First-principles data

Within r²SCAN, averaged at 300 K, Sn2GeS4 [Cc] is found to have a mean hole mass of 1.20 mₑ. Within r²SCAN+rVV10, USb2O6 [C2/m] (remark: or more) is found to have an electron mass in the heaviest direction of 50 mₑ. Within DFT (PBEsol), the (201) surface of Nb6GaTe [Pm-3] is found to have a surface energy of 2.17 J/m². Within r²SCAN+rVV10, Sr2SnSe4 [I-42d] is found to have a formation energy of -1.49 eV per atom. Na9Sn4 [P6_3/mmc] was studied in r2SCAN meta-GGA, where its density equals 3.12 g/cm³, its energy above competing phases equals -1 meV/atom, its cohesive energy equals 2.00 eV/atom and its states at Fermi level equals 0.30 per eV per atom. CsZr3Bi3Te [R-3m] was studied in r2SCAN meta-GGA, where its magnetic moment equals 0.00 μB per atom. Within isotropic Eliashberg theory in PBEsol, IrPdBe2 [Fm-3m] is found to have a superconducting temperature by isotropic Eliashberg theory of 0.0 K. TlNi2S3 [P-3m1] was studied in r²SCAN+rVV10, where its formation energy equals -0.49 eV per atom.